Simulation summary

According to DFT-r2SCAN, IrNi₂La in No. 160 has a (ρλ)_max (worst transport axis) of 30.1 ×10⁻¹⁶ Ω m².
According to r²SCAN+rVV10, PaS₃ in No. 11 has a mean Pa Bader volume of 18.3 Å³ and a mean S Bader volume of 24.8 Å³.